Simulation summary

Formula  Symmetry  Method  Result
C6H5Ag2ClO5S  P21/c, #14  r²SCAN+rVV10  electron effective mass me* along the b direction 4.9 m_0; electron effective mass at 15° from c* 6.6 m_0; conduction-band effective mass at 15° from the a axis 12 m_0
GaCa3Sb3  Cmce, #64  r²SCAN+rVV10  electron effective mass me* along the b direction 0.33 m_0; conduction-band effective mass along c 0.35 m_0; me* along a 0.67 m_0
Ho2CeK3S6  C2/m, #12  r²SCAN+rVV10  electron effective mass me* along the b direction 0.72 m_0; conduction-band effective mass at 8° from the a axis 0.73 m_0; electron effective mass at 8° from c* 0.78 m_0
NaSr2InCl8  P2/m  r²SCAN+rVV10  electron effective mass at 15° from [101] 0.88 m_0; electron effective mass me* along the b direction 1.1 m_0; electron effective mass at 13° from [10−1] 1.1 m_0
CaFrAsO4  P21/m, #11  r²SCAN  mn* at 7° to the bc-plane normal 0.41 m_0; electron effective mass me* along the b direction 0.42 m_0; me* at 7° from c 0.43 m_0
PuRb2O2Br4  C2/m, #12  r²SCAN+rVV10  electron effective mass me* along the b direction 5.0 m_0
PdCuBiSe3  P212121, #19  r²SCAN  electron effective mass me* along the b direction 0.31 m_0; me* along a 0.35 m_0; conduction-band effective mass along c 0.83 m_0
NbAgNa2S4  I-42m, #121  r²SCAN  effective mass of electrons in the (001) plane 2.1 m_0; conduction-band effective mass along c 1.4 m_0
In(OH)3  R-3  r²SCAN  effective mass of electrons in the (001) plane 0.37 m_0; conduction-band effective mass along c 0.36 m_0
Ca6AsN2Br3  C2/m  r²SCAN  electron effective mass at 9° from [10−1] 0.60 m_0; electron effective mass at 4° from [101] 0.68 m_0; electron effective mass me* along the b direction 0.73 m_0
Ti2Cr3La3Ba2O15  Cmmm, #65  r²SCAN+U  conduction-band effective mass along c 0.93 m_0; me* along a 15 m_0
Rb2KNpO4  C2/m  r²SCAN  electron effective mass me* along the b direction 4.4 m_0